Calculations on a freestanding (001)-oriented HfO2 thin film 6 cation layers thick, cut from the ferroelectric orthorhombic Pca2_1 phase (polar axis c, 1×2 cell, with 2 × (OH⁻ added on the positive face and H⁺ added on the negative face), doped with 1 Ca for Hf and 1 O vacancy per 52 Å² cell, dopants in the outermost cation layer at the polarization's positive face) with r2SCAN+rVV10 (remark: not checked against measurements) yield a solution energy (taking up rock-salt CaO and giving off monoclinic HfO2) of -0.543 eV per Ca.